First-principles data

Nb_i in amorphous Cu50Ta50, initial guess: largest voids, structure relaxed, mean across sites
functional: RPBE on r2SCAN geometries
remark: the same calculation in r2SCAN missed its lab check; a learned potential made the glass; some hops end in hardly any well; single hops understate the barrier to diffusion
lowest single-hop migration barrier: 1.24 eV

Sb_i in amorphous Ta40W35Si25, initial guess: largest voids, structure relaxed, mean across sites
functional: r²SCAN
remark: this method missed its lab check; a learned potential made the glass; single hops understate the barrier to diffusion
lowest single-hop migration barrier: 1.89 eV

Be_i in amorphous Ta4N5, initial guess: largest voids, structure relaxed, mean across sites
functional: PBEsol on r2SCAN geometries
remark: the same calculation in r2SCAN missed its lab check; a learned potential made the glass; single hops understate the barrier to diffusion
lowest single-hop migration barrier: 1.05 eV

an extra Na atom in amorphous W39Si23N38, relaxed from the largest voids, mean over sites
functional: RPBE on r2SCAN geometries
remark: the same calculation in r2SCAN missed its lab check; a learned potential made the glass; the glass settled further at some sites; single hops understate the barrier to diffusion
lowest single-hop migration barrier: 2.19 eV
solution energy at the easiest hop's saddle against bulk Na: 2.12 eV

Pd_i in amorphous Ru50Zr50, initial guess: largest voids, structure relaxed, mean across sites
functional: r²SCAN
remark: this method missed its lab check; a learned potential made the glass; single hops understate the barrier to diffusion
lowest single-hop migration barrier: 1.13 eV

an extra In atom in amorphous Ru70Ta30, relaxed from the largest voids, mean over sites
functional: RPBE on r2SCAN geometries
remark: the same calculation in r2SCAN missed its lab check; a learned potential made the glass; other atoms move most in some hops; single hops understate the barrier to diffusion
lowest single-hop migration barrier: 1.67 eV

an extra Be atom in amorphous W50Si20N30, relaxed from the largest voids, mean over sites
functional: r²SCAN
remark: this method missed its lab check; a learned potential made the glass; single hops understate the barrier to diffusion
lowest single-hop migration barrier: 0.97 eV
solution energy at the easiest hop's saddle against bulk Be: 0.60 eV

an extra Ga atom in amorphous Ni60Nb40, relaxed from the largest voids, mean over sites
functional: RPBE on r2SCAN geometries
remark: the same calculation in r2SCAN missed its lab check; a learned potential made the glass; single hops understate the barrier to diffusion
lowest single-hop migration barrier: 1.10 eV

Ti_i in amorphous Pd80Si20, initial guess: largest voids, structure relaxed, mean across sites
functional: PBEsol on r2SCAN geometries
remark: the same calculation in r2SCAN missed its lab check; a learned potential made the glass; other atoms move most in some hops; single hops understate the barrier to diffusion
lowest single-hop migration barrier: 0.80 eV